{"compound": "BaAgO2", "space_group": "No. 123", "system": "neutral V_Ag, supercell of 32 atoms", "method": "WC", "electronic density of states near the Fermi level (within about 0.4 eV) [states/eV per atom]": 0.618}
{"compound": "La4Ni6Pt2SiGe7", "space_group": "No. 121", "method": "DFT-r2SCAN", "density [g/cm³]": 8.730, "mean nearest-neighbor separation [Å]": 2.574, "lattice constant a [Å]": 5.932, "lattice parameter c [Å]": 19.83, "average distance from Ge to its 4 nearest neighbors [Å]": 2.453, "average distance from Si to its 4 nearest neighbors [Å]": 2.355}
{"compound": "pyrite-type SiN2", "system": "Sb_Si, 1/8 substitution", "method": "TASK", "total spin magnetic moment of the cell [Bohr magnetons]": 1, "maximum atom-resolved spin moment [Bohr magnetons]": 0.252}
{"compound": "BaInGe", "space_group": "No. 156", "method": "DFT-HSE06", "theoretical energy gap [eV]": 0.00}
{"compound": "In3As2Sb", "space_group": "No. 186", "system": "neutral V_As (site 1 of 2), 36-atom simulation cell, with respect to the elemental phases", "method": "DFT-PBEsol", "defect formation energy [eV]": 1.94}
{"compound": "Rb2As3", "space_group": "No. 69", "system": "neutral As_i, 30-atom cell, As-rich growth conditions", "method": "WC", "remark": "doubtful: it includes the strain energy of another functional's geometry", "defect formation energy [eV]": 0.99}
{"compound": "InGaAlAs3", "space_group": "No. 156", "system": "(11-20) surface plane, 4.1 Å thick", "method": "MGGAC", "ionisation energy [eV]": 6.01}
{"compound": "IrZn2Ge", "space_group": "P63/mmc", "system": "(0001) surface, 12.3 Å film", "method": "DFT-r2SCAN", "electronic density of states near the Fermi level (within about 0.2 eV) [states/eV per atom]": 0.194}
{"compound": "ScRh3", "space_group": "Pm-3m", "system": "(311) surface, 5.8 Å film", "method": "DFT (LDA)", "remark": "doubtful: it includes the strain energy of another functional's geometry", "surface energy [J m⁻²]": 2.77}
{"compound": "LaRh2Si2N", "space_group": "I4/mmm", "system": "(100) surface, 6.0 Å film", "method": "DFT-r2SCAN", "vacuum work function [eV]": 3.88}
{"compound": "BaCuO2 (barium cuprate)", "space_group": "No. 152", "system": "(10-10) surface plane, 16.3 Å thick", "method": "DFT-r2SCAN", "theoretical energy gap [eV]": 0.00}
{"compound": "La2Au3ZnGa4", "space_group": "P-4m2", "system": "In substituting for Ga (site 1 of 3), 1 in 16", "method": "DFT-r2SCAN", "substitution energy E_sub [eV]": 0.24}
{"compound": "Mg2Pt4AlSi3", "space_group": "P-4m2", "system": "neutral Pt vacancy (site 1 of 3), 40-atom cell, from the pure elements", "method": "DFT (LDA)", "remark": "doubtful: it includes the strain energy of another functional's geometry", "defect formation energy [eV]": 2.01}
{"compound": "In2GaAlSe6", "space_group": "No. 15", "method": "HSEsol", "electron band mass [m0]": 0.16}
{"compound": "Ge2TeS2", "space_group": "No. 9", "system": "neutral V_Te, supercell of 30 atoms", "method": "DFT-HSE06", "theoretical max. energy gap near EF [eV]": 2.002, "theoretical HOMO-LUMO energy gap ΔEHL [eV]": 2.002}
{"compound": "B2 nickel monoaluminide", "space_group": "No. 221", "system": "Si_Ni, 1/16 substitution", "method": "DFT-HSE06", "substitution energy E_sub [eV]": 2.19}